Computed values

Formula  Case  Theory  Remark  Result
vacant O site in amorphous In–Zn oxide (In:Zn = 1:3)  153-atom sample no. 4  r²SCAN  a learned potential made the glass; not checked against measurements  Em (long-range, from the deepest site), q = +2 1.19 eV
H_i defect in amorphous In-Sn oxide, cation ratio In:Sn = 9:1  153-atom sample no. 5  r²SCAN  a learned potential made the glass; the activation energy is too high, to judge by measurements  Em (long-range, from the deepest site), q = +1 1.18 eV
vacant O site in amorphous In–Ga oxide (In:Ga = 1:2)  180-atom sample no. 5  HSE06 (relaxed in HSE06)  a learned potential made the glass; not checked against measurements  Em (long-range, from the deepest site), q = +2 1.19 eV
H interstitial defect in a low-density amorphous InGaZnO4 network (4.75 g cm⁻³)  mean over samples  r²SCAN  a learned potential made the glass; the activation energy is too high, to judge by measurements  Em (long-range, from the deepest site), q = +1 1.54 eV
interstitial H in a non-crystalline In-Ga-Zn mixed oxide (In:Ga:Zn = 5:1:6 by moles of metal)  162-atom sample no. 7  HSE06  a learned potential made the glass; the activation energy is too high, to judge by measurements  Em (long-range, from the deepest site), q = +1 1.22 eV
interstitial H in a non-crystalline In-Ga-Zn mixed oxide (In:Ga:Zn = 3:1:1 by moles of metal)  168-atom sample no. 8  HSE06  a learned potential made the glass; the activation energy is too high, to judge by measurements  Em (long-range, from the deepest site), q = +1 1.58 eV
V_O defect in amorphous In-Ga-Zn oxide, In/Ga/Zn = 1/1/4  mean over samples  HISS  a learned potential made the glass; not checked against measurements  Em (long-range, from the deepest site), q = +2 1.79 eV
interstitial H in a non-crystalline In-Ga-Zn mixed oxide (In:Ga:Zn = 1:4:1 by moles of metal)  174-atom sample no. 1  HISS  a learned potential made the glass; the activation energy is too high, to judge by measurements  Em (long-range, from the deepest site), q = +1 1.55 eV
H_i defect in amorphous In-Ga oxide, cation ratio In:Ga = 1:5  180-atom sample no. 1  r²SCAN  a learned potential made the glass; the activation energy is too high, to judge by measurements  Em (long-range, from the deepest site), q = +1 1.44 eV
vacant O site in amorphous In–Ga oxide (In:Ga = 2:1)  mean over samples  HSE06 (relaxed in HSE06)  a learned potential made the glass; not checked against measurements  Em (long-range, from the deepest site), q = +2 1.33 eV
H_i defect in amorphous Ga-Zn oxide, cation ratio Ga:Zn = 1:5  mean over samples  DD-PBE0  a learned potential made the glass; the activation energy is too high, to judge by measurements  Em (long-range, from the deepest site), q = +1 1.32 eV
interstitial H in a non-crystalline In-Ga-Zn mixed oxide (In:Ga:Zn = 2:1:1 by moles of metal)  171-atom sample no. 8  HSE06  a learned potential made the glass; the activation energy is too high, to judge by measurements  Em (long-range, from the deepest site), q = +1 1.57 eV
V_O defect in amorphous In-Ga-Zn oxide, In/Ga/Zn = 2/1/2  161-atom sample no. 7  HISS  a learned potential made the glass; not checked against measurements; the highest saddle's energy is only estimated  Em (long-range, from the deepest site), q = +2 1.59 eV
an O vacancy in amorphous In-Ga-Zn oxide (In:Ga:Zn = 3:1:2)  168-atom sample no. 5  HISS  a learned potential made the glass; not checked against measurements; the highest saddle's energy is only estimated  Em (long-range, from the deepest site), q = +2 1.30 eV
vacant O site in amorphous In–Zn oxide (In:Zn = 5:1)  mean over samples  HSE06  a learned potential made the glass; not checked against measurements  Em (long-range, from the deepest site), q = +2 1.19 eV
vacant O site in amorphous In–Ga oxide (In:Ga = 1:1)  180-atom sample no. 4  HISS  a learned potential made the glass; not checked against measurements; corrected for the glass's own relaxation  Em (long-range, from the deepest site), q = +2 2.10 eV
interstitial H in amorphous Ga-Zn oxide (Ga:Zn = 1:2)  156-atom sample no. 3  HSE06 (relaxed in HSE06)  a learned potential made the glass; the activation energy is too high, to judge by measurements  Em (long-range, from the deepest site), q = +1 1.56 eV
H_i defect in amorphous In-Zn oxide, cation ratio In:Zn = 1:1  162-atom sample no. 5  r²SCAN  a learned potential made the glass; the activation energy is too high, to judge by measurements  Em (long-range, from the deepest site), q = +1 1.36 eV
an O vacancy in amorphous In-Ga-Zn oxide (In:Ga:Zn = 1:3:6)  154-atom sample no. 4  HSE06  a learned potential made the glass; not checked against measurements; corrected for the glass's own relaxation  Em (long-range, from the deepest site), q = +2 1.18 eV
interstitial H in a non-crystalline In-Ga-Zn mixed oxide (In:Ga:Zn = 2:2:1 by moles of metal)  168-atom sample no. 6  HSE06 (relaxed in HSE06)  a learned potential made the glass; the activation energy is too high, to judge by measurements; corrected for the glass's own relaxation  Em (long-range, from the deepest site), q = +1 1.25 eV
interstitial H in amorphous In-Ga-Zn oxide (In:Ga:Zn = 3:2:1)  174-atom sample no. 3  HSE06  a learned potential made the glass; the activation energy is too high, to judge by measurements  Em (long-range, from the deepest site), q = +1 1.47 eV
amorphous Ga2O3 with an O vacancy  180-atom sample no. 2  DD-PBE0  a learned potential made the glass; not checked against measurements  Em (long-range, from the deepest site), q = +2 1.84 eV
interstitial H in a non-crystalline In-Ga-Zn mixed oxide (In:Ga:Zn = 2:3:1 by moles of metal)  174-atom sample no. 2  r²SCAN  a learned potential made the glass; the activation energy is too high, to judge by measurements  Em (long-range, from the deepest site), q = +1 1.65 eV
V_O defect in amorphous In-Ga-Zn oxide, In/Ga/Zn = 1/1/2  mean over samples  HSE06 (relaxed in HSE06)  a learned potential made the glass; not checked against measurements  Em (long-range, from the deepest site), q = +2 1.32 eV
interstitial H in amorphous In-Ga-Zn oxide (In:Ga:Zn = 4:1:1)  174-atom sample no. 5  r²SCAN  a learned potential made the glass; the activation energy is too high, to judge by measurements  Em (long-range, from the deepest site), q = +1 1.30 eV
V_O defect in amorphous In-Ga-Zn oxide, In/Ga/Zn = 1/3/2  168-atom sample no. 5  DD-PBE0  a learned potential made the glass; not checked against measurements  Em (long-range, from the deepest site), q = +2 1.65 eV
vacant O site in amorphous Ga–Zn oxide (Ga:Zn = 5:1)  174-atom sample no. 2  DD-PBE0  a learned potential made the glass; not checked against measurements  Em (long-range, from the deepest site), q = +2 1.84 eV
vacant O site in amorphous Ga–Zn oxide (Ga:Zn = 2:1)  168-atom sample no. 5  HSE06 (relaxed in HSE06)  a learned potential made the glass; not checked against measurements; a lower path may be missing  Em (long-range, from the deepest site), q = +2 1.44 eV
vacant O site in amorphous In–Zn oxide (In:Zn = 1:2)  156-atom sample no. 3  HISS  a learned potential made the glass; not checked against measurements  Em (long-range, from the deepest site), q = +2 1.51 eV
H_i defect in amorphous Ga-Zn oxide, cation ratio Ga:Zn = 1:1  162-atom sample no. 5  HSE06 (relaxed in HSE06)  a learned potential made the glass; the activation energy is too high, to judge by measurements  Em (long-range, from the deepest site), q = +1 1.20 eV
vacant O site in amorphous In–Zn oxide (In:Zn = 2:1)  168-atom sample no. 2  DD-PBE0  a learned potential made the glass; not checked against measurements  Em (long-range, from the deepest site), q = +2 1.11 eV
vacant O site in amorphous In–Zn oxide (In:Zn = 1:5)  150-atom sample no. 6  HISS  a learned potential made the glass; not checked against measurements  Em (long-range, from the deepest site), q = +2 1.35 eV